Simulation summary

| Formula | Case | Method | Result |
|---|---|---|---|
| first transition state in the aqueous cleavage of the Si-O bond of Si(OSiH3)2(CH3)-OSiH3 (a cluster model of a low-k organosilicate) by H2SO4 | 3 further explicit waters, etchant at 1 mol/L, its parts already together, associative path; at this point: Si-O forms and H transfer | ωB97M-V/SMD//B3LYP-D4 | WBI of the Si–O bond to the leaving group 0.47; IAO partial charge of the central Si 1.78 e; net atomic charge of the leaving O from IAO population analysis -0.87 e; bond order (Wiberg) of the nascent Si–O bond 0.24 |
| the second intermediate in the aqueous cleavage of the Si-O bond of Si(OH)3-OSiH3 (a cluster model of SiO2) by HF | 1 further explicit water, etchant at 1 mol/L, associative path; at this point: adduct | ωB97M-V/SMD//B3LYP-D4 | WBI of the Si–O bond to the leaving group 0.36; IAO partial charge of the central Si 1.93 e; net atomic charge of the leaving O from IAO population analysis -0.84 e; Wiberg bond order of the new Si–F bond 0.52 |
| intermediate in the aqueous cleavage of the Si-O bond of Si(OSiH3)2(CH3)-OSiH3 (a cluster model of a low-k organosilicate) by H2O2 (keeping its O-O bond) | 3 further explicit waters, etchant at 1 mol/L, associative path; at this point: adduct | ωB97M-V/SMD//B3LYP-D4 | WBI of the Si–O bond to the leaving group 0.62; IAO partial charge of the central Si 1.75 e; net atomic charge of the leaving O from IAO population analysis -0.97 e |
| second intermediate in the aqueous cleavage of the Si-O bond of SiF3-OSi(CH3)3 (a cluster model of a silylated oxide or low-k film) by water (helped by H3PO4) | 3 further explicit waters, etchant at 1 mol/L, associative path; at this point: adduct | ωB97M-V/SMD//B3LYP-D4 | WBI of the Si–O bond to the leaving group 0.68; IAO partial charge of the central Si 2.00 e; net atomic charge of the leaving O from IAO population analysis -0.99 e |
| first transition state in the aqueous cleavage of the Si-O bond of SiF3-OAs(OH)2 (a cluster model of arsenic-doped oxide) by H3PO4 | 3 further explicit waters, etchant at 1 mol/L, associative path; at this point: Si-O forms | ωB97M-V/SMD//B3LYP-D4 | WBI of the Si–O bond to the leaving group 0.79; IAO partial charge of the central Si 2.04 e; net atomic charge of the leaving O from IAO population analysis -0.97 e; bond order (Wiberg) of the nascent Si–O bond 0.23 |
| the fifth transition state in the aqueous cleavage of the Si-O bond of SiF3-OSi(OH)3 (a cluster model of SiO2) by F⁻ with NH4⁺ | 3 further explicit waters, etchant at 1 mol/L, its parts already together, associative path; at this point: Si-O breaks | ωB97M-V/SMD//B3LYP-D4 | WBI of the Si–O bond to the leaving group 0.10; IAO partial charge of the central Si 2.02 e; net atomic charge of the leaving O from IAO population analysis -0.90 e |
| first transition state in the aqueous cleavage of the Si-O bond of Si(OH)F2-OSiH3 (a cluster model of SiO2) by acid hydrolysis with H3O⁺ | 3 further explicit waters, etchant at 1 mol/L, associative path; at this point: Si-O forms | ωB97M-V/SMD//B3LYP-D4 | WBI of the Si–O bond to the leaving group 0.76; IAO partial charge of the central Si 2.03 e; net atomic charge of the leaving O from IAO population analysis -1.02 e; bond order (Wiberg) of the nascent Si–O bond 0.22 |
| first transition state in the aqueous cleavage of the Si-O bond of Si(CH2CH2CF3)(OH)2-OSiH3 (a cluster model of a low-k film or a silane's monolayer) by F⁻ | 3 further explicit waters, etchant at 1 mol/L, associative path; at this point: Si-F forms | ωB97M-V/SMD//B3LYP-D4 | WBI of the Si–O bond to the leaving group 0.60; IAO partial charge of the central Si 1.80 e; net atomic charge of the leaving O from IAO population analysis -1.04 e; bond order (Wiberg) of the nascent Si–F bond 0.25 |
| second transition state in the aqueous cleavage of the Si-O bond of Si(CH3)(OCH3)(CH2OC(O)(C(CH3)(=CH2)))-OCH3 by OH⁻ | 3 further explicit waters, etchant at 1 mol/L, associative path; at this point: Si-O breaks | ωB97M-V/SMD//B3LYP-D4 | WBI of the Si–O bond to the leaving group 0.16; IAO partial charge of the central Si 1.64 e; net atomic charge of the leaving O from IAO population analysis -0.71 e |
| solute SiH3-OH in liquid H2O | before any attack on the bond shown by the dash | ωB97M-V/SMD//B3LYP-D4 | WBI of the Si–O bond to the leaving group 0.75; IAO partial charge of the central Si 1.05 e; net atomic charge of the leaving O from IAO population analysis -0.92 e; HOMO energy -11.033 eV; lowest unoccupied molecular orbital (LUMO) energy (state may be diffuse) 0.998 eV |
| first saddle point along the reaction coordinate for Si–O cleavage by OH⁻ in water (SiO2 modeled as a Si(OH)3-OSi(OH)3 cluster) | 4 further explicit waters, etchant at 1 mol/L, associative path; at this point: Si-O forms and 2 H transfers | ωB97M-V/SMD//B3LYP-D4 | WBI of the Si–O bond to the leaving group 0.69; IAO partial charge of the central Si 1.89 e; net atomic charge of the leaving O from IAO population analysis -1.02 e; bond order (Wiberg) of the nascent Si–O bond 0.29 |
| intermediate in the aqueous cleavage of the Si-O bond of Si(OH)3-OSiH3 (a cluster model of SiO2) by acetic acid | 3 further explicit waters, etchant at 1 mol/L, associative path; at this point: adduct | ωB97M-V/SMD//B3LYP-D4 | WBI of the Si–O bond to the leaving group 0.54; IAO partial charge of the central Si 1.86 e; net atomic charge of the leaving O from IAO population analysis -0.99 e |
| third transition state in the aqueous cleavage of the Si-O bond of SiF3-OSi(CH3)3 (a cluster model of a silylated oxide or low-k film) by HF | 3 further explicit waters, etchant at 1 mol/L, associative path; at this point: Si-O breaks and H transfer | ωB97M-V/SMD//B3LYP-D4 | WBI of the Si–O bond to the leaving group 0.04; IAO partial charge of the central Si 2.05 e; net atomic charge of the leaving O from IAO population analysis -0.90 e |
| second transition state in the aqueous cleavage of the Si-O bond of SiF2-O in the ring SiF2O(SiH2O)2 (a cluster model of strained SiO2) by water | 3 further explicit waters, in pure water, associative path; at this point: H transfer | ωB97M-V/SMD//B3LYP-D4 | WBI of the Si–O bond to the leaving group 0.55; IAO partial charge of the central Si 1.96 e; net atomic charge of the leaving O from IAO population analysis -1.03 e |
| first intermediate for Si-O bond breaking with aqueous NH2O⁻ as the etching species (SiO2 represented by the SiF3-OSi(OH)3 cluster) | 3 further explicit waters, etchant at 1 mol/L, associative path; at this point: adduct | ωB97M-V/SMD//B3LYP-D4 | WBI of the Si–O bond to the leaving group 0.67; IAO partial charge of the central Si 1.99 e; net atomic charge of the leaving O from IAO population analysis -1.03 e |
| the first transition state in the aqueous cleavage of the Si-O bond of Si(OH)3-OSi(OH)3 (a cluster model of SiO2) by HF2⁻ | no further explicit waters, etchant at 1 mol/L, associative path; at this point: Si-F forms | ωB97M-V/SMD//B3LYP-D4 | WBI of the Si–O bond to the leaving group 0.62; IAO partial charge of the central Si 1.92 e; net atomic charge of the leaving O from IAO population analysis -1.04 e; bond order (Wiberg) of the nascent Si–F bond 0.23 |
| solute Si(OSiH3)2(SiH3)-OSiH3 in liquid H2O | before any attack on the bond shown by the dash | ωB97M-V/SMD//B3LYP-D4 | WBI of the Si–O bond to the leaving group 0.73; IAO partial charge of the central Si 1.52 e; net atomic charge of the leaving O from IAO population analysis -1.01 e; HOMO energy -10.285 eV; lowest unoccupied molecular orbital (LUMO) energy (state may be diffuse) 0.799 eV |
| second intermediate in the aqueous cleavage of the Si-O bond of Si(OH)3-OSiH3 (a cluster model of SiO2) by water | 6 further explicit waters, in pure water, associative path; at this point: adduct | ωB97M-V/SMD//B3LYP-D4 | WBI of the Si–O bond to the leaving group 0.33; IAO partial charge of the central Si 1.88 e; net atomic charge of the leaving O from IAO population analysis -0.85 e |
| third transition state in the aqueous cleavage of the Si-O bond of Si(C2H5)(OH)2-OSiH3 (a cluster model of a low-k film or a silane's monolayer) by HF | 3 further explicit waters, etchant at 1 mol/L, associative path; at this point: Si-O breaks | ωB97M-V/SMD//B3LYP-D4 | WBI of the Si–O bond to the leaving group 0.17; IAO partial charge of the central Si 1.86 e; net atomic charge of the leaving O from IAO population analysis -0.88 e |
| TS3 for Si–O bond cleavage in Si(OSiH3)(OH)2-OSiH3 (SiO2 cluster model) by aqueous HF2⁻ | 3 further explicit waters, etchant at 1 mol/L, associative path; at this point: Si-O breaks | ωB97M-V/SMD//B3LYP-D4 | WBI of the Si–O bond to the leaving group 0.23; IAO partial charge of the central Si 1.93 e; net atomic charge of the leaving O from IAO population analysis -0.88 e |
| second transition state in the aqueous cleavage of the Si-O bond of Si(C2H5)(OH)2-OSiH3 (a cluster model of a low-k film or a silane's monolayer) by HF with H3O⁺ | 3 further explicit waters, etchant at 1 mol/L, its parts already together, associative path; at this point: H transfer | ωB97M-V/SMD//B3LYP-D4 | WBI of the Si–O bond to the leaving group 0.43; IAO partial charge of the central Si 1.83 e; net atomic charge of the leaving O from IAO population analysis -0.92 e |
| first transition state in the aqueous cleavage of the Si-O bond of Si(OSiH3)3-OH (a cluster model of SiO2) by HF with HCl | 3 further explicit waters, etchant at 1 mol/L, its parts already together, associative path; at this point: Si-F forms and H transfer | ωB97M-V/SMD//B3LYP-D4 | WBI of the Si–O bond to the leaving group 0.69; IAO partial charge of the central Si 1.90 e; net atomic charge of the leaving O from IAO population analysis -0.85 e; bond order (Wiberg) of the nascent Si–F bond 0.25 |
| first transition state in the aqueous cleavage of the Si-O bond of Si(OSiH3)2(OH)-OSiH3 (a cluster model of SiO2) by HF with H3PO4 | 3 further explicit waters, etchant at 1 mol/L, its parts already together, associative path; at this point: Si-F forms | ωB97M-V/SMD//B3LYP-D4 | WBI of the Si–O bond to the leaving group 0.72; IAO partial charge of the central Si 1.91 e; net atomic charge of the leaving O from IAO population analysis -1.00 e; bond order (Wiberg) of the nascent Si–F bond 0.22 |
| the first transition state in the aqueous cleavage of the Si-O bond of Si(OH)3-OSiH3 (a cluster model of SiO2) by H2PO4⁻ | 3 further explicit waters, etchant at 1 mol/L, associative path; at this point: Si-O forms | ωB97M-V/SMD//B3LYP-D4 | WBI of the Si–O bond to the leaving group 0.62; IAO partial charge of the central Si 1.88 e; net atomic charge of the leaving O from IAO population analysis -1.04 e; bond order (Wiberg) of the nascent Si–O bond 0.26 |